DFT results

[PBE0-D3(BJ)//ωB97X-D3(BJ)] gaseous TiCl2(NH2)⁻, triplet, anion of: amidodichlorotitanium (remark: the singlet is spin-contaminated, so the true gap may differ much): E(singlet) − E(triplet) = 0.23 eV
[r²SCAN-D4//ωB97X-D3(BJ)] gaseous NiS, name: nickel monosulfide (remark: the singlet is spin-contaminated, so the true gap is probably about twice this): E(singlet) − E(triplet) = 0.42 eV
[B2GP-PLYP-D3(BJ)//ωB97X-D3(BJ)] gaseous Os(OH)4, name: tetrahydroxoosmium (remark: a ground state's spin is unsure): E(singlet) − E(triplet) = 0.00 eV, electronic energy of the S = 2 state relative to the S = 1 state = 0.14 eV
[ωB97M-V//ωB97X-D3(BJ)] gaseous Ru(CNMe), name: (methyl isocyanide)ruthenium (remark: the singlet is spin-contaminated, so the true gap is probably about twice this): E(singlet) − E(triplet) = 0.29 eV
[r²SCAN-D4//ωB97X-D3(BJ)] gaseous NbCl3, name: niobium trichloride (remark: the singlet is spin-contaminated, so the true gap may differ much): E(singlet) − E(triplet) = 0.18 eV
[r²SCAN-D4//ωB97X-D3(BJ)] gaseous SiF⁻, triplet, anion of: fluorosilylidyne radical (remark: the singlet is spin-contaminated, so the true gap is probably about twice this): E(singlet) − E(triplet) = 0.18 eV
[ωB97M-V//ωB97X-D3(BJ)] gaseous Ni(O2CH)2, name: bis(formato)nickel (remark: the singlet is spin-contaminated, so the true gap may differ much; a ground state's spin is unsure): E(singlet) − E(triplet) = 0.08 eV
[r²SCAN-D4//ωB97X-D3(BJ)] gaseous BN, name: boron mononitride (remark: the singlet is spin-contaminated, so the true gap is probably about twice this): E(singlet) − E(triplet) = 0.15 eV
[PBE0-D3(BJ)//ωB97X-D3(BJ)] gaseous Ni(acac)⁻, triplet, anion of: (acetylacetonato)nickel (remark: the singlet is spin-contaminated, so the true gap is probably about twice this): E(singlet) − E(triplet) = 0.18 eV
[r²SCAN-D4//ωB97X-D3(BJ)] gaseous Mo(O)Et⁻, triplet, anion of: ethyloxomolybdenum (remark: the singlet is spin-contaminated, so the true gap is probably about twice this; a ground state's spin is unsure): E(singlet) − E(triplet) = 0.11 eV
[B2GP-PLYP-D3(BJ)//ωB97X-D3(BJ)] gaseous Nb(SH)2⁺, triplet, cation of: bis(sulfanyl)niobium (remark: the singlet is spin-contaminated, so the true gap is probably about twice this): E(singlet) − E(triplet) = 0.24 eV
[ωB97M-V//ωB97X-D3(BJ)] gaseous TiI3⁻, triplet, anion of: titanium triiodide (remark: the singlet is spin-contaminated, so the true gap is probably about twice this): E(singlet) − E(triplet) = 0.36 eV
[PBE0-D3(BJ)//ωB97X-D3(BJ)] gaseous Ti(NEtMe)2, name: bis(ethylmethylamido)titanium (remark: the singlet is spin-contaminated, so the true gap is probably about twice this): E(singlet) − E(triplet) = 0.34 eV
[r²SCAN-D4//ωB97X-D3(BJ)] gaseous NHF⁻, triplet, in loosely held pieces, anion of: fluorohydridonitrogen: E(singlet) − E(triplet) = 0.42 eV
[PBE0-D3(BJ)//ωB97X-D3(BJ)] gaseous VMe3, name: trimethylvanadium (remark: the singlet is spin-contaminated, so the true gap is probably about twice this): E(singlet) − E(triplet) = 0.40 eV
[B2GP-PLYP-D3(BJ)//ωB97X-D3(BJ)] gaseous Al(PH3)⁻, triplet, anion of: (phosphine)aluminium (remark: the singlet is spin-contaminated, so the true gap is probably about twice this): E(singlet) − E(triplet) = 0.12 eV
[B2GP-PLYP-D3(BJ)//ωB97X-D3(BJ)] gaseous TaBr2⁺, triplet, cation of: tantalum dibromide (remark: the singlet is spin-contaminated, so the true gap is probably about twice this): E(singlet) − E(triplet) = 0.18 eV
[r²SCAN-D4//ωB97X-D3(BJ)] gaseous MoF2(NH2)⁺, triplet, cation of: amidodifluoromolybdenum (remark: the singlet is spin-contaminated, so the true gap is probably about twice this): E(singlet) − E(triplet) = 0.25 eV
[PBE0-D3(BJ)//ωB97X-D3(BJ)] gaseous ScBr, name: scandium monobromide (remark: the singlet is spin-contaminated, so the true gap may differ much; a ground state's spin is unsure): E(singlet) − E(triplet) = 0.10 eV
[r²SCAN-D4//ωB97X-D3(BJ)] gaseous TaMe, name: methyltantalum (remark: the singlet is spin-contaminated, so the true gap is probably about twice this): E(singlet) − E(triplet) = 0.03 eV
[ωB97M-V//ωB97X-D3(BJ)] gaseous TiCpMe, name: (cyclopentadienyl)(methyl)titanium (remark: the singlet is spin-contaminated, so the true gap is probably about twice this): E(singlet) − E(triplet) = 0.30 eV
[PBE0-D3(BJ)//ωB97X-D3(BJ)] gaseous TiCp(OH)2⁻, triplet, anion of: (cyclopentadienyl)dihydroxotitanium (remark: the singlet is spin-contaminated, so the true gap may differ much; a ground state's spin is unsure): E(singlet) − E(triplet) = 0.17 eV
[r²SCAN-D4//ωB97X-D3(BJ)] gaseous TaS⁻, triplet, anion of: tantalum monosulfide (remark: the singlet is spin-contaminated, so the true gap is probably about twice this): E(singlet) − E(triplet) = 0.17 eV
[r²SCAN-D4//ωB97X-D3(BJ)] gaseous CF⁻, triplet, anion of: carbon monofluoride (remark: the singlet is spin-contaminated, so the true gap is probably about twice this): E(singlet) − E(triplet) = 0.31 eV